Simulation summary

tetragonal V₂ZrScSb₂ [No. 107] / r2SCAN meta-GGA / free-carrier plasma frequency 2.57 eV / square root of the mean-square Fermi velocity 3.48 ×10⁵ m/s / resistivity–mean free path product (ρλ) 27.1 ×10⁻¹⁶ Ω m² / lowest Drude plasma frequency 1.58 eV / highest plasma frequency ωp in any direction 2.95 eV / ρλ product along the best axis 21.5 ×10⁻¹⁶ Ω m²
RbTlGa2Cl8 [R-3] / HSE06 hybrid DFT / calculated electronic band gap 5.9 eV